Compound & Space group & Case & Theory & Remark & Result \\
\hline
InGaPSb & P3m1 & -1% biaxial strain in the (0001) plane & r2SCAN meta-GGA & - & mean density of states in a window of roughly ±0.2 eV centred on EF 0.121 states/eV per atom; energy relative to the unstrained structure 2.075 meV per atom; mean biaxial stress (tension positive) -1.164 GPa \\
tetragonal Co₂NiAl & P4/mmm & at 3 gigapascals & r2SCAN meta-GGA & - & mean density of states in a window of roughly ±0.2 eV centred on EF 0.641 states/eV per atom; average Fermi velocity 2.582 10⁵ m/s; electron spin polarization in an energy window around EF -65.31 %; maximum atom-resolved spin moment 1.668 Bohr magnetons \\
Nb2Ga & P-62m & - & WC & - & mean density of states in a window of roughly ±0.2 eV centred on EF 0.666 states/eV per atom \\
tetragonal V₃AgCu & I4mm & - & r²SCAN+SOC & - & mean density of states in a window of roughly ±0.2 eV centred on EF 0.788 states/eV per atom \\
tetragonal V₃S₂ & I4/mmm & in the Ta₃S₂ lattice & rVV10 & - & mean density of states in a window of roughly ±0.2 eV centred on EF 1.004 states/eV per atom \\
hexagonal Hf₃Sn & P6₃/mmc & - & WC & - & mean density of states in a window of roughly ±0.2 eV centred on EF 0.762 states/eV per atom \\
tetragonal GaAl₂N₂As & I-4m2 & - & r2SCAN meta-GGA & - & mean density of states in a window of roughly ±0.2 eV centred on EF 0.096 states/eV per atom; directionally averaged bare plasma frequency 1.708 eV; unscreened plasma energy in the basal plane 2.030 eV; ωp ∥ c 0.717 eV; orientation-averaged ρλ product 66.42 10⁻¹⁶ Ω m²; resistivity–mean free path product in the basal plane 46.95 10⁻¹⁶ Ω m² \\
orthorhombic La₃Zn₂Si & Cmmm & in the La₃Zn₂Ga lattice & r2SCAN meta-GGA & - & mean density of states in a window of roughly ±0.2 eV centred on EF 0.763 states/eV per atom; directionally averaged bare plasma frequency 2.575 eV; orientation-averaged ρλ product 24.73 10⁻¹⁶ Ω m² \\
tetragonal BaLaCoSe₄ & I4mm & - & r2SCAN meta-GGA & - & mean density of states in a window of roughly ±0.2 eV centred on EF 0.336 states/eV per atom \\
MAX-phase Ti₂CGe & - & (10-10) in-plane biaxial strain of +1.5% & HSE03 & - & mean density of states in a window of roughly ±0.2 eV centred on EF 0.326 states/eV per atom; energy relative to the unstrained structure 7.067 meV per atom; mean biaxial stress (tension positive) 5.561 GPa \\
Cu2P & Fm-3m & - & OFR2 & - & mean density of states in a window of roughly ±0.2 eV centred on EF 0.395 states/eV per atom; average Fermi velocity 7.690 10⁵ m/s \\
LaInN & P4/nmm & - & DFT (PBEsol) & doubtful & mean density of states in a window of roughly ±0.2 eV centred on EF 0.767 states/eV per atom \\
TaVCSe2 & P3m1 & on the lattice of TaNbCSe2 & HISS & - & mean density of states in a window of roughly ±0.2 eV centred on EF 0.260 states/eV per atom \\
orthorhombic W₃Ru & Immm & - & r2SCAN meta-GGA & - & mean density of states in a window of roughly ±0.2 eV centred on EF 0.764 states/eV per atom; average Fermi velocity 4.398 10⁵ m/s; directionally averaged bare plasma frequency 5.979 eV; orientation-averaged ρλ product 7.787 10⁻¹⁶ Ω m² \\
RhNiMg2 & P4/mmm & - & r2SCAN meta-GGA & - & mean density of states in a window of roughly ±0.2 eV centred on EF 0.404 states/eV per atom; average Fermi velocity 5.306 10⁵ m/s \\
MgCu & P4/mmm & on the lattice of MgNi & r²SCAN+SOC & - & mean density of states in a window of roughly ±0.2 eV centred on EF 0.264 states/eV per atom \\
cubic CoIn & Pm-3m & - & DFT-LDA & - & mean density of states in a window of roughly ±0.2 eV centred on EF 0.772 states/eV per atom; average Fermi velocity 2.867 10⁵ m/s; electron spin polarization in an energy window around EF 19.97 %; maximum atom-resolved spin moment 0.185 Bohr magnetons \\
rhombohedral Ti₂GeO & R3m & - & HSE12 & - & mean density of states in a window of roughly ±0.2 eV centred on EF 0.373 states/eV per atom; average Fermi velocity 3.993 10⁵ m/s \\
SrAgGaN & P4/nmm & - & optB88-vdW & - & mean density of states in a window of roughly ±0.2 eV centred on EF 0.268 states/eV per atom \\
cubic CrGe & P2₁3 & - & HSE06 hybrid DFT & - & mean density of states in a window of roughly ±0.2 eV centred on EF 0.557 states/eV per atom; electron spin polarization in an energy window around EF -31.97 %; maximum atom-resolved spin moment 3.564 Bohr magnetons \\
cubic Nb₆NiPt & Pm-3 & - & WC & - & mean density of states in a window of roughly ±0.2 eV centred on EF 1.170 states/eV per atom \\
orthorhombic CsHg₂ & Imma & - & r²SCAN+SOC & - & mean density of states in a window of roughly ±0.2 eV centred on EF 0.668 states/eV per atom \\
TiPtNiZn & I-4m2 & - & WC & doubtful: the average over energy may be far from the value at the Fermi level itself, and can even change the other way & mean density of states in a window of roughly ±0.2 eV centred on EF 0.621 states/eV per atom \\
rhombohedral PtNi₂Ge₄ & R-3m & - & r2SCAN meta-GGA & - & mean density of states in a window of roughly ±0.2 eV centred on EF 0.319 states/eV per atom \\
tetragonal CaIr₂SiGe & I4mm & (100) biaxial strain, ε∥ = +2%, ε⊥ = 0 & r2SCAN meta-GGA & - & mean density of states in a window of roughly ±0.2 eV centred on EF 0.252 states/eV per atom; energy relative to the unstrained structure 12.75 meV per atom; mean biaxial stress (tension positive) 5.606 GPa \\
monoclinic HfTaSe₂Te₂ & P2/m & - & rVV10 & - & mean density of states in a window of roughly ±0.2 eV centred on EF 0.489 states/eV per atom; isotropic shear modulus μ (Hill approximation) 21.83 GPa; polycrystalline Young's modulus (Hill) 54.06 GPa; Poisson's ratio (Hill) 0.238 \\
cubic ScZrRhCu & F-43m & (001) biaxial strain, ε∥ = +2.25%, ε⊥ = 0 & HSE06 hybrid DFT & - & mean density of states in a window of roughly ±0.2 eV centred on EF 0.585 states/eV per atom; average Fermi velocity 4.859 10⁵ m/s; energy relative to the unstrained structure 15.71 meV per atom; mean biaxial stress (tension positive) 6.219 GPa \\
rhombohedral MgTi₂C & R3m & - & HSE12 & - & mean density of states in a window of roughly ±0.2 eV centred on EF 0.382 states/eV per atom; average Fermi velocity 4.767 10⁵ m/s \\
tetragonal Mg₂AuCu & P4/mmm & in the Mg₂AuAg lattice & HISS+SOC & - & mean density of states in a window of roughly ±0.2 eV centred on EF 0.253 states/eV per atom; average Fermi velocity 12.41 10⁵ m/s \\
tetragonal LaPt₂Mg₂ & P4/mmm & - & HISS & - & mean density of states in a window of roughly ±0.2 eV centred on EF 0.406 states/eV per atom \\
orthorhombic Y₂Mn₂Ga & Cmmm & - & DFT (PBEsol) & - & mean density of states in a window of roughly ±0.2 eV centred on EF 0.884 states/eV per atom; isotropic shear modulus μ (Hill approximation) 33.15 GPa; polycrystalline Young's modulus (Hill) 88.65 GPa; Poisson's ratio (Hill) 0.337; longitudinal wave speed cL in a polycrystal 4.644 km s⁻¹; transverse elastic wave velocity in the polycrystal 2.302 km s⁻¹ \\
rhombohedral CuSnAsSe & R3m & - & PBEsol+SOC & - & mean density of states in a window of roughly ±0.2 eV centred on EF 0.112 states/eV per atom \\